HfVS4 (P-4m2) by TPSS → net magnetic moment μ 0.17 μB per atom
LaFeCu4In (R-3m) by GGA-PBE → net magnetic moment μ 0.00 μB per atom
WVSeTe3 (P3m1) by r²SCAN+rVV10 → net magnetic moment μ 0.16 μB per atom
Cs2TlNiF6 (Fm-3m), at 10 GPa by RPBE → net magnetic moment μ 0.12 μB per atom
TiGe (R-3m), at the lattice parameters of PbGe by rev-vdW-DF2 → net magnetic moment μ 0.49 μB per atom
Mg2FeO6, two-dimensional (2D) nanosheet by BLYP → net magnetic moment μ 0.00 μB per atom
VOs3B4 (Cmcm) by GGA-PBE → net magnetic moment μ 0.17 μB per atom
PtNiO2 (R-3m) by DFT-LDA (remark: not the ground state; doubtful: the smearing may have much effect on the result) → net magnetic moment μ 0.11 μB per atom
MnS (Cmc21), +1% [001] uniaxial strain by GGA-PBEsol → net magnetic moment μ 0.00 μB per atom
Ta2CrC3 (Immm) by revPBE → net magnetic moment μ 0.35 μB per atom
CuCoAl2 (P4/mmm) by GGA-PBE → net magnetic moment μ 0.12 μB per atom
Na6FeO4 (P63mc) by r2SCAN meta-GGA → net magnetic moment μ 0.00 μB per atom
FeSbO4 (Cmmm) by HSE06 hybrid DFT → net magnetic moment μ 0.00 μB per atom
L10 MnGa (P4/mmm), +1.5% biaxial strain in the (001) plane by GGA-PBEsol → net magnetic moment μ 1.20 μB per atom
Fe3Co2 (I4/mmm), +2.25% (001) biaxial strain by r2SCAN meta-GGA → net magnetic moment μ 2.42 μB per atom
VIr2O6 (P42/mnm) by PBE+U → net magnetic moment μ 0.00 μB per atom
Sr2MnSnO6 (I4/m) by GGA-PBE → net magnetic moment μ 0.30 μB per atom
YS2VO8 (Aem2) by PBE+U → net magnetic moment μ 0.00 μB per atom
VReTe4 (P-6m2), at the lattice parameters of MoReTe4 by rev-vdW-DF2 → net magnetic moment μ 0.16 μB per atom
VNb2TaO8 (P2/m), -0.5% (100) biaxial strain by GGA-PBE (remark: doubtful) → net magnetic moment μ 0.22 μB per atom
Fe2CoNi (P4mm), +1.5% strain along [100], no Poisson relaxation by GGA-PBEsol → net magnetic moment μ 1.82 μB per atom
EuFe12Co (Fm-3c) by PBE+U → net magnetic moment μ 1.74 μB per atom
LiScFe2O4 (P4/mmm), at 8 GPa by r2SCAN meta-GGA → net magnetic moment μ 0.80 μB per atom
Fe2Si (P63/mmc) by DFT-LDA → net magnetic moment μ 1.11 μB per atom
SrBeTiPb2 (P4/nmm) by GGA-PBE (remark: doubtful) → net magnetic moment μ 0.28 μB per atom
PdRuFe4 (Cmme), -1.2% (001) biaxial strain by GGA-PBE → net magnetic moment μ 1.88 μB per atom
Ag2PdCoF7 (Imma) by r2SCAN meta-GGA → net magnetic moment μ 0.25 μB per atom
BiFeO3 (R3c) by GGA-PBEsol (remark: not the ground state) → net magnetic moment μ 0.64 μB per atom [experiment: BiFeO3 (perovskite): saturation moment per atom 0.01 μB (in a saturating field, 5 K, weak ferromagnetism of canted antiferromagnet, epitaxial film, SQUID magnetometry)]
Nb2MnB2 (P4/mbm), ferromagnetic configuration by DFT-LDA → net magnetic moment μ 0.06 μB per atom
LiFeF4 (I41/amd), at 5 GPa by GGA-PBE (remark: not the ground state) → net magnetic moment μ 0.83 μB per atom
Cu2MnSn (Ama2), +1% [100] uniaxial strain by GGA-PBEsol (remark: not the ground state) → net magnetic moment μ 0.68 μB per atom [experiment: unstrained Cu2MnSn (Heusler, Fm-3m): saturation moment per atom 1.03 μB (0 K)]
Li4Cr3NiO8 (C2/m) by r2SCAN meta-GGA → net magnetic moment μ 0.62 μB per atom